Simulation summary

When Tl2BiInS4 (space group C2/m) is calculated with r²SCAN, the static dielectric constant ε0 is 52.